First-principles data

| crystal | symmetry | functional | remark | energy relative to the composition-weighted average of Zr3RuZn2 and Zr3RuLi2 in their P4/mmm forms [meV atom⁻¹] |
|---|---|---|---|---|
| Zr6Ru2Li3Zn | I4mm, no. 107 | LDA | doubtful: it includes the strain energy of another functional's geometry | -17.95 |